DFT results

amorphous oxide of In and Zn in the atomic ratio 5:1, O atom (bonded to 3 In; 3.88 Å from the defect) at two interstitial H from a split H2 (charge 0; as one H on metal and a hydroxyl; the metals nearest to either H are In at 1.8 Å, Zn at 2.3 Å, Zn at 2.4 Å, In at 2.8 Å and In at 2.8 Å) by r²SCAN (remark: not checked against measurements; a learned potential made the glass; with the core hole its sign may differ) -> initial-state O 1s core-level shift (CLS) from the mean O binding energy in the defect-free film -0.11 eV, initial-state O 1s core-level shift (CLS) from the same atom's binding energy in the pristine structure 0.17 eV
β-trisilicon tetranitride, Al_{Si}-Hf_{Si} associate, charge 0, spin 1/2, about Cs symmetry, nucleus: Si with 4 N at 1.69 to 1.77 Å, 3.39 Å from the atom with the most spin, mean of 2 alike by PBEsol on HSE06 geometries -> net spin within the atom's Voronoi cell 0.002 electrons
wurtzite ZnO [P63mc], Mg on Zn's site next to interstitial Li, charge +1, Cs symmetry, local vibrational mode: the 5th highest of 5, in a phonon gap by r²SCAN (remark: its lab check passed, but had no case like this) -> harmonic frequency shift on replacing the defect's ⁷Li with ⁶Li 0.6 cm-1, ²⁴Mg → ²⁶Mg isotope shift of the harmonic frequency (defect Mg atom substituted) -4.3 cm-1, Δω_harm (¹⁶O → ¹⁸O at an O site 1.92 Å from the defect Li) -3.1 cm-1
adsorbed PH3 on fluorinated bixbyite-phase In2O3(111) with an F density of 10.1 nm⁻², coverage 0.56 × 10¹⁴ cm⁻², molecular state by r²SCAN+rVV10 (remark: electrons probably enter the slab's conduction band, so it's sensitive to the cell and method; a lower structure may have been missed; one of several forms of this termination) -> net Bader charge of the adsorbate 1.58 e, shift in the local vacuum level above the surface upon adsorption -1.45 eV
AlN(10-10) with every surface Al capped by one NH2 and every surface N by one H, reaction N-AlCl2* + NH2 → N-AlCl(NH2)* + Cl (ligand's substitution by a radical; following N-H* + AlCl3 → N-AlCl2* + HCl; the grafted Al is bonded to one N and two NH2 of the surface), 0.93 nm² supercell by r²SCAN+rVV10 -> d_Al–N (newly formed bond, final state) 1.85 angstrom
wurtzite GaN with Zn on 8.33% of the cation sites and Ti on 8.33% of the cation sites, (0001) film at -2% biaxial strain, one quasi-random Ga40Zn4Ti4N48 cell, uniform polarization reversal through the layered hexagonal structure by GGA-PBEsol (remark: not checked against measurements) -> polarization switching barrier 547.9 meV per formula unit, energy of the switched state relative to the initial state, with the dopant sites unchanged 2.0 meV per formula unit, spontaneous polarization Ps (half the switched charge along c) 140.1 μC/cm²
alpha-Al2O3 [R-3c], Zr on Al's site next to interstitial H, charge -2, spin 1, about C3 symmetry, nucleus: Al with 6 O at 1.84 to 1.98 Å, 4.77 Å from the atom with the most spin, mean of 3 alike by HSE (remark: the isotropic part lacks core polarization) -> smallest-magnitude principal value of the ²⁷Al hyperfine tensor 4.41 MHz, aluminum-27 A-tensor principal value ranked second by magnitude 4.58 MHz, largest-magnitude principal value of the ²⁷Al hyperfine tensor 5.33 MHz
amorphous oxide of Ga and Zn in the atomic ratio 1:2, O atom (bonded to 1 Ga and 3 Zn; 3.77 Å from the defect) at interstitial H (charge +1; as a hydroxyl; nearest metals Zn at 2.5 Å, Ga at 2.5 Å, Zn at 2.6 Å, Zn at 2.9 Å and Zn at 3.1 Å) by r²SCAN (remark: such values missed their lab check; a learned potential made the glass) -> nuclear quadrupole coupling constant C_Q of ¹⁷O -2.39 MHz, EFG asymmetry parameter η 0.65
W [Im-3m], ordered alloy with P on 1 of 16 W sites, neutral W15P cell of symmetry Pm-3m, in tension along [100], other stresses relaxed by RPBE -> true tensile stress at 1% strain 3.12 GPa, true tensile stress at 2.5% strain 7.39 GPa, true tensile stress at 5% strain 13.2 GPa, true tensile stress at 7.5% strain 17.5 GPa, true tensile stress at 10% strain 20.5 GPa, true tensile stress at 12.5% strain 21.9 GPa
bimolecular gas-phase exchange Si(CH3)(OCH3)3 + Al(CH3)3 → Si(CH3)2(OCH3)2 + Al(CH3O)(CH3)2 by PBE0-D3(BJ)//ωB97X-D3(BJ) (remark: not checked against measurements) -> molar reaction enthalpy ΔrH at T = 298 K -30.9 kJ/mol
4H-carborundum, N_{C}-Si_{C} associate, 4H polytype, charge 0, spin 1/2, on the hexagonal site of C and the quasi-cubic site of C, about Cs symmetry, nucleus: C with 4 Si at 1.88 to 1.89 Å, 5.26 Å from the atom with the most spin by PBEsol on HSE06 geometries (remark: this charge is never the stable one) -> isotropic ¹³C hyperfine coupling constant 21.5 MHz, ¹³C anisotropic hyperfine parameter b (A∥ = a + 2b) 0.12 MHz, net spin within the atom's Voronoi cell 0.005 electrons
second transition state for breaking the Si-N bond between SiF3 and NHSiH3 by F⁻ ion in water, in a cluster model of silicon nitride, 4 further explicit waters, etchant at 1 mol/L, associative path; at this point: Si-O forms by ωB97M-V/SMD//B3LYP-D4 -> Wiberg bond index (WBI) for the Si-N bond to the departing group 0.72, intrinsic atomic orbital (IAO) charge on the Si center 1.97 e, q_IAO(leaving N) -1.20 e, WBI(Si–O, forming) 0.14